DFT results

the tetragonal MoSi2(110) surface (Mo/Si-terminated) containing one H-on-Si point defect at a depth of 4.5 Å (H in a side position in the vacancy, including vacancy formation) was studied in rev-vdW-DF2 (remark: this method missed its lab check on pure metals), where its substitution energy of H for Si, H from gaseous ½ H2, Si returned to solid Si equals 2.27 eV.